Computed values

1. Fe2O3, (100) film, about 10 Å thick: r2SCAN (remark: doubtful) electron work function 4.96 eV
2. monoclinic Nb₂Mo₂CN₃(110) (space group P2/m), 7.6 Å thick film: HSEsol computed energy band gap 0.00 eV